At the DFT (r2SCAN) level, Ta4Ni2C [Fd-3m] shows an atomic volume of 14 Å3/atom.
According to DFT (r2SCAN), PtK2As2 [Cmcm, #63] has a crystal density of 4.65 g/cm³, an E_compound − E_competing phases of 0 meV/atom and an atomisation energy per atom of 3.25 eV atom⁻¹.
At the G0W0 from r2SCAN (with r2SCAN's spin-orbit coupling added) level, Ba2Bi2O2S3 [C2/m] shows a computed lowest direct energy gap at the G0W0 level including spin–orbit interaction of 2.22 eV and a lowest direct bandgap relative to the fundamental bandgap (one-shot GW with spin-orbit interaction) of 0.07 eV.
At the r2SCAN+U+rVV10 level, RuMnLiBr6 [P312, #149] shows a net magnetic moment μ of 0.0 μB per atom.